DFT results

## MgO (Fm-3m), +2% uniaxial strain along [111]
PBEsol+D3 results
hole mass (harmonic mean over directions): 0.853 m_e

## vanadium(IV) oxide (P21/c)
PBEsol results
mean distance from the V site to its 7 nearest neighbours: 1.974 Å

## I6 Pb1 Sn1, sheet, +1.2% biaxial strain in its plane
PBEsol results
electron affinity: 5.3 eV

## WMoS2Te2 (P3m1)
PET-OMat-S+D3(BJ) (machine-learned potential) results
volume: 21 Å³/atom

## Cr1 Mo1 N2 (P3m1), -1.5% biaxial strain in the (0001) plane
PET-OMat-S (machine-learned potential) results
energy relative to the unstrained cell: 8.300 meV/atom
mean in-plane stress, positive in tension: -10.06 GPa

## Ag2S (Cmcm), +2.4% biaxial strain in the (100) plane
PBE0 results
calculated smallest direct gap: 2.476 eV
experiment: unstrained Ag2S (P21/c): band gap = 1.1 eV

## Al3 In1 N4 (Pm-3m)
PBE0@PBE results
calculated band gap: 4.0 eV

## C1 Cr1 Hf1 N1 (R3m)
rev-vdW-DF2 results
density of states within about 0.2 eV of the Fermi level: 0.493 states/eV per atom
mean Fermi velocity: 3.120 10⁵ m/s
spin polarisation near the Fermi level: 53.78 %
largest spin moment on one atom: 2.383 μB

## Cr1 F3 O3 V2 (P21)
r²SCAN results
magnetic moment: 0.8 μB/atom

## hcp hafnium metal (P63/mmc)
PBEsol results
resistivity times mean free path, ρλ (in the basal plane): 15.04 10⁻¹⁶ Ω m²
resistivity times mean free path, ρλ (along c): 11.26 10⁻¹⁶ Ω m²

## zinc-blende ZnSe (F-43m)
RPBE+D4+SOC results
calculated band gap: 1.4 eV
experiment: band gap = 2.7 eV (zincblende, 298 K)

## Hf4 S7 Se1 (P3m1)
PET-MAD-S 1.6+D3(BJ) (machine-learned potential) results
formation energy: -1.9 eV/atom

## Ga1 Ge2 Sb1 Te5 (P3m1), -2% biaxial strain in the (0001) plane
rev-vdW-DF2 results
lattice constant a: 4.110 Å
lattice constant c: 17.07 Å
density: 6.479 g/cm³
mean distance to the nearest neighbour: 2.904 Å
shortest distance from Sb to its first shell of neighbours: 2.987 Å
longest distance from Sb to its first shell of neighbours: 3.168 Å

## Cd1 Mg4 S3 Se2 (R3m)
r²SCAN+D4 results
electron effective mass: 0.26 m_e

## PbIn2O4 (Ama2)
PBE results
remark: doubtful: it includes the strain energy of another functional's geometry
formation energy: -1.2 eV/atom

## rubidium iodide, sheet
r²SCAN results
ionization potential: 5.9 eV

## As1 In4 P3 (Pm)
PBE0 results
remark: doubtful: it includes the strain energy of another functional's geometry
energy relative to the Cm order with 42% unlike pairs: -0.838 meV/atom

## Cd1 Mg1 O4 Zn2 (Pm), +1.2% uniaxial strain along [010]
HSE06@PBE results
calculated smallest direct gap: 2.340 eV

## AlBNAs (R3m)
PET-MAD-S 1.6 (machine-learned potential) results
bulk modulus: 144 GPa

## Co1 Fe1 Se1 Te1 (Pmm2), -2.25% biaxial strain in the (001) plane
rev-vdW-DF2 results
density of states within about 0.2 eV of the Fermi level: 0.664 states/eV per atom
mean Fermi velocity: 2.825 10⁵ m/s
energy relative to the unstrained cell: 9.740 meV/atom
mean in-plane stress, positive in tension: -3.447 GPa

## KNi2Se2 (I4/mmm), +2.4% biaxial strain in the (001) plane, other dimensions held
LAK results
density of states within about 0.2 eV of the Fermi level: 1.096 states/eV per atom

## La1 Mn5 O15 Sr4 (C2/m)
PBE+U results
largest spin moment on one atom: 3.310 μB

## Pd1 S4 Zr1 (P2/m), -1.2% biaxial strain in the (100) plane
GW (G₀W₀@PBE) results
calculated smallest direct gap: 1.066 eV

## Ta3Nb3CN2 (P3m1), -0.75% biaxial strain in the (0001) plane
MACE-MPA-0 (machine-learned potential) results
volume: 13 Å³/atom

## Al2 N4 Sc1 Y1 (Pmm2), -4.5% uniaxial strain along [100], other dimensions held
r²SCAN+rVV10 results
hole mass (harmonic mean over directions): 0.422 m_e

## Nb1 Ta5 (Pmmm)
LDA results
formation energy: 0.2 eV/atom

## C1 K1 N1 O1 (R3m)
SCAN results
remark: doubtful
hole mass (harmonic mean over directions): 2.662 m_e

## tetragonal ZrOS (P4/nmm)
PBE results
remark: doubtful
mean electronic relative permittivity: 10.27
long-wavelength refractive index (mean over directions): 3.205

## Co2 Fe2 Pd3 (I4mm)
PBE results
volume: 13 Å³/atom

## Hf5 N6 Ta1 (Amm2), -1.6% biaxial strain in the (001) plane
SevenNet-0 (machine-learned potential) results
energy relative to the unstrained cell: 8.519 meV/atom
mean in-plane stress, positive in tension: -7.408 GPa

## Cu2 Ga1 Mn1 Se4 (I-4), +1.6% biaxial strain in the (001) plane, other dimensions held
PET-OMat-S (machine-learned potential) results
energy relative to the unstrained cell: 4.337 meV/atom
mean in-plane stress, positive in tension: 1.873 GPa

## Bi2 Fe1 O6 Sc1 (R3), -1% biaxial strain in the (0001) plane
PET-OMat-S (machine-learned potential) results
volume: 13 Å³/atom